[GGA-PBEsol] tetragonal F6LaNaRb2(100) (I4/m), 9.5 Å film: surface energy = 0.44 J/m2
[DFT-LDA] triclinic HfPt2S8Sn (P1), neutral Cu interstitial, 24-atom cell, from the pure elements (remark: doubtful: it includes the strain energy of another functional's geometry): defect formation energy = 0.33 eV
[HSE06 hybrid DFT] rhombohedral Mg2Se2Te3Zn3 (R3m): energy of formation = -0.89 eV/atom
[optPBE-vdW] Os4Ga (I4/m): density of states within about 0.4 eV of the Fermi level = 1.022 states/eV per atom
[MACE-MPA-0 (machine-learned potential)] orthorhombic ordered Mg0.25Cd0.75Te (Amm2), Bi substituting for Te (next to 2 Cd and 2 Mg), 1 in 16: substitution energy = 1.56 eV
[mBEEF] monoclinic GeHfNiSi (Pm): theoretical band gap = 0.00 eV
[HSE06 hybrid DFT] tetragonal ordered Cd0.2Zn0.8O (I-4): energy of formation = -1.42 eV/atom
[r2SCAN meta-GGA] trigonal Ba2O2SeTeZn2 (P3m1): mean electron mass = 0.24 m_e
[r2SCAN meta-GGA] tetragonal AlCSc2Y (P4/mmm) (remark: doubtful: the average over energy may be far from the value at the Fermi level itself, and can even change the other way): density of states within about 0.4 eV of the Fermi level = 0.294 states/eV per atom
[PBEsol+DMFT] cubic Co4HfY (F-43m), La substituting for Y, 1 in 4: largest lasting moment of a d shell in the paramagnet = 0.330 μB, largest instantaneous moment of a d shell = 1.503 μB
[GGA-PBEsol] TiMo4S8Se2, W substituting for Mo (site 2 of 4) in a sheet, 1 in 8: lattice constant a = 3.187 Å, lattice constant b = 13.97 Å, height between the outermost atoms = 3.324 Å, mean distance from the doped site to its 6 nearest neighbours = 2.399 Å, change in area per atom = 0.040 %
[r2SCAN+rVV10+SOC] stannite Cu2ZnGeS4 (I-42m), Pt substituting for Zn, 1 in 4 (remark: doubtful: it includes the strain energy of another functional's geometry): substitution energy = 2.47 eV